Simulation summary

Q: What does transition-state theory on rev-vdW-DF2//r2SCAN+rVV10 (no better than guessing on published processes) give for the initial uptake of MoOF4 after the inhibitor aniline (100 Pa; a full layer wherever it stays) on bare Mo(110) versus amorphous Si3N4 with 4.3 NH2 and 4.3 NH per nm² (precursor at 10 Pa) (remark: this method missed its lab check on sticking probabilities; first steps on ideal surfaces, not a film's selectivity; one patch of a glass that a learned potential made; the limits are for a further step that takes 1 s or no time; the slab has a lower form; this approach missed its lab check on selectivity)?
A: The lower bound on log10 of the ratio of uptake rates, Mo(110) to Si₃N₄, at 250 °C is -7.9, the lower bound on log10 of the ratio of uptake rates, Mo(110) to Si₃N₄, at 400 °C is -8.2, the lower bound on log10 of the ratio of uptake rates, Mo(110) to Si₃N₄, at 550 °C is -7.2, the upper limit of log10 of the uptake rate on Mo(110) over that on Si₃N₄ at 250 °C is 0.0, the upper limit of log10 of the uptake rate on Mo(110) over that on Si₃N₄ at 400 °C is -3.5 and the upper limit of log10 of the uptake rate on Mo(110) over that on Si₃N₄ at 550 °C is -3.4.